Calculated properties

cadmium hydroxide chloride in P6_3mc was studied in DD-r²SCANH with spin-orbit coupling, where its lowest direct band-to-band transition energy minus band gap in DD-r2SCANH equals 0.00 eV.
Li4ZnTeO6 in C2 was studied in DD-r²SCANH with spin-orbit coupling, where its lowest direct band-to-band transition energy minus band gap in DD-r2SCANH equals 0.17 eV.
Zn2B2O5 in P-1 was studied in DD-r²SCANH with spin-orbit coupling, where its lowest direct band-to-band transition energy minus band gap in DD-r2SCANH equals 0.01 eV.
Zr2Te4O11Cl2 in P-1 was studied in DD-r²SCANH with spin-orbit coupling, where its lowest direct band-to-band transition energy minus band gap in DD-r2SCANH equals 0.10 eV.
Within DD-r²SCANH with spin-orbit coupling, Li3TiSbO6 in C2 is found to have a lowest direct band-to-band transition energy minus band gap in DD-r2SCANH of 0.17 eV.
BaSnBrCl3 in P2_1/m was studied in DD-r²SCANH with spin-orbit coupling, where its lowest direct band-to-band transition energy minus band gap in DD-r2SCANH equals 0.10 eV.
LuTeI in Pmmn was studied in DD-r²SCANH with spin-orbit coupling, where its lowest direct band-to-band transition energy minus band gap in DD-r2SCANH equals 0.00 eV.
NaHgF3 in R3c was studied in DD-r²SCANH with spin-orbit coupling, where its lowest direct band-to-band transition energy minus band gap in DD-r2SCANH equals 0.00 eV.
Within DD-r²SCANH with spin-orbit coupling, rubidium germanium tribromide in Pna2_1 is found to have a lowest direct band-to-band transition energy minus band gap in DD-r2SCANH of 0.00 eV.
Ba2PI in P-3m1 was studied in DD-r²SCANH with spin-orbit coupling, where its lowest direct band-to-band transition energy minus band gap in DD-r2SCANH equals 0.02 eV.
Cs2AgClF8 in Immm was studied in DD-r²SCANH with spin-orbit coupling, where its lowest direct band-to-band transition energy minus band gap in DD-r2SCANH equals 0.01 eV.
Within DD-r²SCANH with spin-orbit coupling, KNa2(IO3)3 in P3c1 is found to have a lowest direct band-to-band transition energy minus band gap in DD-r2SCANH of 0.00 eV.